Computed values

When LuPdGe (space group Imm2) (r2SCAN structure, axes a < c < b) is calculated with LAK, the (ρ₀λ)_a, constant mean free path is 14.9 ×10⁻¹⁶ Ω m², the (ρ₀λ)_b, constant mean free path is 45.5 ×10⁻¹⁶ Ω m², the resistivity–mean free path product for transport along c, constant-λ approximation is 38.9 ×10⁻¹⁶ Ω m² and the resistivity times electron mean free path (same λ for all states, from the directional mean of the conductivity) is 26.1 ×10⁻¹⁶ Ω m².